DFT results

## NiCoHfSi$_{2}$ in C2/m
DFT-r2SCAN results
unit-cell parameter a: 10.32 Å
b: 3.702 Å
cell length c: 7.387 Å
ρ: 8.884 g/cc
mean nearest-neighbor separation: 2.353 Å
β (conventional cell): 111.0 °

## Hf2SSe2Te, sheet
rev-vdW-DF2 results
remark: doubtful
ionisation energy: 4.99 eV

## ZnCd$_{4}$S$_{3}$Se$_{2}$ in Imm2
GLLB-SC results
m$_{h}$* (harmonic average over directions): 0.385 mₑ

## vanadium(IV) sulfide in P$\bar{3}$m1, isolated sheet, 4 layers
PBE+D3(BJ) results
energy of cleavage: 0.64 J/m²

## GaScO$_{3}$ in R3c, $\mathrm{W_{Ga}}$ defect, 1 in 8
DFT-PBE results
remark: doubtful
highest spin magnetic moment among all atomic sites: 1.921 Bohr magnetons

## C15 YIr2 in Fd-3m, neutral Y vacancy, 24-atom cell, Y-rich
DFT-PBEsol results
defect formation energy: 3.86 eV

## Al$_{3}$Lu(0001) slab in P6$_{3}$/mmc, 6.9 Å film
DFT-r2SCAN results
remark: doubtful
density of states N(E) averaged over approximately E$_{F}$ ± 0.2 eV: 0.392 states/eV per atom

## Al$_{2}$CS in R3m
DFT-PBEsol results
density of states N(E) averaged over approximately E$_{F}$ ± 0.2 eV: 0.145 states/eV per atom

## rock-salt RbF in Fm-3m, (001) surface, 5.7 Å film
PBE+D3(BJ) results
electron affinity (EA): 0.90 eV

## Zn$_{2}$HgCdS$_{4}$(11$\bar{2}$0) slab in P3m1, 9.8 Å film
DFT-PBEsol results
electron affinity (EA): 4.25 eV

## GaAl$_{3}$N$_{2}$As$_{2}$ in Cmm2
RPBE results
density of states N(E) averaged over approximately E$_{F}$ ± 0.4 eV: 0.155 states/eV per atom

## monoclinic copper difluoride(010) slab, 9.3 Å film
DFT-PBE results
remark: doubtful
density of states N(E) averaged over approximately E$_{F}$ ± 0.2 eV: 1.152 states/eV per atom

## RuTiO$_{4}$ in Cmmm, $\mathrm{In_{Ti}}$ defect, 1 in 4
PET-OMat-S (machine-learned potential) results
ΔE$_{sub}$: 4.77 eV

## Ga$_{3}$AsSb$_{2}$ in P3m1, $\mathrm{v_{Ga}}^{×}$ defect (next to 4 Sb), 24-atom cell
LAK results
remark: doubtful
density of states N(E) averaged over approximately E$_{F}$ ± 0.4 eV: 0.292 states/eV per atom

## ordered Hg$_{0.2}$Zn$_{0.8}$Te in I$\bar{4}$, $\mathrm{Ga_{Hg}}$ defect, 1 in 4
DFT-PBEsol results
unit-cell parameter a: 9.726 Å
cell length c: 6.162 Å
average bond length at the dopant site (4 nearest neighbors): 2.743 Å
per-atom volume change ΔV/V$_{0}$: 0.121 %

## SiS2O6 in P21/c
DFT-r2SCAN results
remark: doubtful
m$_{h}$* (harmonic average over directions): 4.150 mₑ